Simulation summary

Crystal, Symmetry, System, Method, Remark, Result, observed
TaV3Si3Ge, No. 25, -, GGA-PBE, doubtful: it includes the strain energy of another functional's geometry, formation energy -0.22 eV/atom, -
In3Ga2AlN6, No. 156, -, GFN1-xTB (tight binding), -, volume 14.9 Å³/atom, -
rutile (TiO2), -, -, r2SCAN meta-GGA, doubtful: it includes the strain energy of another functional's geometry, formation energy -3.33 eV/atom, "formation enthalpy = -3.26 eV/atom (rutile, 298 K)"
TlBr, -, two-dimensional crystal, SCAN, -, electron affinity 2.20 eV, -
Zn5S4Se, No. 160, -0.5% uniaxial deformation along [1-100], Stillinger-Weber (force field), -, "energy relative to the unstrained cell 0.120 meV/atom; uniaxial stress, positive in tension -0.336 GPa", -
Hf3ZrS5Se3, Cm, +1% biaxial strain in the (100) plane, PBE+D3(BJ), -, theoretical band gap 0.52 eV, -
MgBi2O5, No. 63, at a pressure of 9 GPa, GGA-PBE, -, density of states within about 0.4 eV of the Fermi level 0.272 states/eV per atom, -
NiGa4, No. 139, -, GGA-PBE, -, volume 17.5 Å³/atom, -
HfTiN2, Pmmn, -, GGA-PBE, -, volume 10.7 Å³/atom, -
TlCoRhF6, P42nm, -, PBE+U, -, largest spin moment on one atom 2.790 μB, -
K2NaGaCl6, Fm-3m, -, PBE+D4, doubtful: it includes the strain energy of another functional's geometry, formation energy -1.72 eV/atom, -
ZnAl2SnO6, P-3m1, -1% biaxial strain in the (0001) plane, B3LYP, -, theoretical band gap 0.65 eV, -
Sr2TaSnO6, P4/mmm, -, MACE-MPA-0 (machine-learned potential), -, shear modulus (Hill average) 64.19 GPa; Young's modulus (Hill average) 148.9 GPa; elastic constant C11 134.3 GPa; elastic constant C12 32.72 GPa; elastic constant C13 27.55 GPa; elastic constant C33 226.9 GPa, -
YScO3, No. 156, -, GGA-PBE, without LO-TO splitting, highest zone-center phonon frequency 543 cm-1, -
cubic perovskite PbVO3, -, "collinear AFM, moments changing sign from one (001) plane to the next", GGA-PBE, -, net magnetic moment 0.00 μB/atom, -
WSbF, No. 187, -, rev-vdW-DF2, -, volume 18.0 Å³/atom, -